Calculated properties

Compound  Symmetry  Method  Theoretical density [g/cc]  Decomposition energy (negative if stable) [meV per atom]  Cohesive energy (E_coh) [eV per atom]
Ca2PF  Pnma  DFT (r2SCAN)  2.32  37  4.50